Formula  Case  Theory  Remark  Harmonic vibrational wavenumber ν̃ [cm-1]  Harmonic wavenumber ν̃ of the deuterated analogue (D instead of H) [cm-1]
α-cristobalite SiO2(101) with 4.9 single silanols per nm²  band of the O-H stretch of weakly hydrogen-bonded OH bonded to Si (one mode per cell) at the reacting site after the step O-HfI3* + H → O-HfI2* + HI (earlier: HfI4 binds at O-H and loses I as HI), 1.6 nm² cell  r²SCAN+rVV10  such values missed their lab check in r2SCAN+rVV10; the product may have lower forms  3552  2588